Rh3Te4 (C2/m): calculated and measured properties

Band gap
- calculated, optB86b-vdW: 0.00 eV
- calculated, PBEsol: 0.00 eV
- calculated, LDA: 0.00 eV
- calculated, r²SCAN: 0.00 eV
- calculated, HSE06: 0.00 eV
- calculated, AM05: 0.00 eV
- calculated, r2SCAN+rVV10: 0.00 eV
- calculated, r2SCAN-L: 0.00 eV
- calculated, PBE: 0.00 eV
- calculated, LAK: 0.00 eV
- lab: 0 eV (Cr3S4 type, metallic, no gap)